First-principles data

With PBEsol ΔSCF on r2SCAN+rVV10 geometries, we obtain for a surface Ru atom (bonded to O and 9 Ru, and to N of the adsorbate; 1.1 Å below the adsorbate-free surface's top heavy atom; one of 2 alike) beside adsorbed atomic N on Ru(0001), with a quarter layer of O in hcp hollows (2×2) (coverage 0.99 per nm²) a Ru 3d5/2 binding energy (referenced to the Fermi level, calibrated to one measured line) of 280.25 eV and a Ru 3d5/2 binding energy shift relative to the substrate peak of 0.26 eV.